First-principles data

Compound, Space group, Case, Method, Remark, Result
F_O defect in a-In-Zn-O (In/Zn = 1/5), -, "site: O, original bonds: Zn 1.94/1.94/1.96/1.96 Å, Fermi level: CBM, reference states: ½F2 and ½O2", HSE06 (relaxed in HSE06), a learned potential made the glass; not checked against measurements; one site in one model; includes a lasting rearrangement of the glass, "defect formation energy, q = +1 -0.78 eV; defect formation energy, q = -1 0.59 eV"
gaseous RhMeCl, -, name: chloro(methyl)rhodium, binary-encounter-Bethe (BEB) theory on Hartree-Fock orbitals with an ωB97M-V threshold, not checked against measurements; Hartree-Fock's electronic state may differ from DFT's, total ionization cross section at an incident electron energy of 70 eV 11.9 Å²; total ionization cross section at an incident electron energy of 100 eV 11.6 Å²; total ionization cross section at an incident electron energy of 200 eV 9.35 Å²; total ionization cross section at an incident electron energy of 500 eV 5.56 Å²; total ionization cross section at an incident electron energy of 1000 eV 3.38 Å²
wurtzite Al0.83Sc0.17N with Y on 8.33% of the cation sites, -, "stress-free, one quasi-random Al36Sc8Y4N48 cell", r2SCAN+rVV10, this method missed its lab check, kt² 14.8 %
CH3COOH(ads) on clean Ru(0001), -, "non-dissociative adsorption, θ = 0.99 nm⁻²", rev-vdW-DF2, the same calculation in r2SCAN+rVV10 missed its lab check, "adsorption energy, negative when adsorption is favourable -0.94 eV"
CpH adsorbed on Si-terminated Mo3Si(110), -, -, rev-vdW-DF2, this method missed its lab check on binding energies, harmonic Gibbs free energy of adsorption at 10 Pa and 200 °C 0.07 eV; harmonic Gibbs free energy of adsorption at 10 Pa and 300 °C 0.36 eV; harmonic Gibbs free energy of adsorption at 10 Pa and 400 °C 0.65 eV
Sn–O bond rupture upon HF2⁻ attack on the Sn-silicate model compound Sn(OH)3-OSi(OH)3 in aqueous media, -, "3 additional explicit H₂O, etchant at 1 mol L⁻¹, path starting with binding of the new group at the metal center", ωB97M-V/SMD//B3LYP-D4, "this method missed its lab check; includes the metal's uptake of water; the metal may hold too few waters; forms with a further bridge, which can be much lower, were left out", "Gibbs energy change ΔG for forming the prereaction complex from the separated reactants at 25 °C -50.5 kJ mol⁻¹; Gibbs energy of activation Δ‡G for TS1 measured from the isolated reactants (formation of the Sn-F bond, 25 °C) -14.9 kJ mol⁻¹; G(first intermediate) − G(separated reactants) at 25 °C (intermediate with the bond intact and a new non-water group on the metal) -81.5 kJ mol⁻¹; ΔG(separated reactants → transition state 2) for forming the Sn–F bond at 25 °C -33.2 kJ mol⁻¹; second-intermediate free energy referenced to the free reactants (bond not yet broken, entering group other than water bonded to the metal, 25 °C) -100.7 kJ mol⁻¹; Gibbs energy ΔG of transition state 3 (involving 2 hydrogen transfers) at 25 °C referenced to the reactants at infinite separation -70.3 kJ mol⁻¹"
the reaction Rh(CH2CHCH2)(CO)2* → Rh(CH2CHCH)(CO)2* + H* on Al/Rh-terminated RhAl(110), -, -, r2SCAN+rVV10//rev-vdW-DF2, the same calculation in rev-vdW-DF2 missed its lab check, "forward barrier E_a,fwd, referenced to the adsorbed reactant 1.10 eV; transition-state energy relative to the gas-phase reactant -2.23 eV"
N_O defect in a-In-Ga-O (In/Ga = 1/1), -, "O site originally coordinated by two Ga (1.84, 1.84 Å) and one In (2.18 Å), Fermi level at the CBM, referenced to ½N2 and ½O2", HSE06, "a learned potential made the glass; not checked against measurements, and a related check on crystals missed; a single hole may be bound too weakly; one site in one model", "defect formation energy, q = 0 4.54 eV"
Si-alloyed polar Pca2₁ Hf0.5Zr0.5O2 with Si on 6.25% of cation sites, -, "(111) film, ε_xx = ε_yy = -1%, single SQS cell (Hf15Zr15Si2O64)", HSE06 on r2SCAN+rVV10 geometries, not checked against measurements, calculated energy band gap (counting any defect levels) 5.7 eV
Ca5Au2, "C2/c, monoclinic", "relaxed using the r2SCAN functional, b the shortest axis and a the longest", LAK, -, ⟨v_F⟩ 4.09 ×10⁵ m/s
the reaction SiClOH* → OH* + SiCl* on Mo/Si-terminated tetragonal MoSi2(110), -, -, rev-vdW-DF2, not checked against measurements, ΔE_rxn (species adsorbed separately) 0.16 eV
gaseous HfCl2(OH)2⁺, -, "doublet, cation of: dichlorodihydroxohafnium", ωB97X-D3(BJ), -, Hirshfeld charge q(Hf) 1.01 e; Hirshfeld charge per Cl atom 0.09 e; Hirshfeld charge per hydroxo ligand -0.10 e; Hirshfeld spin on Hf 0.00; Hirshfeld spin population ρ_spin of each Cl 0.50; Hirshfeld spin density on each hydroxide ligand 0.00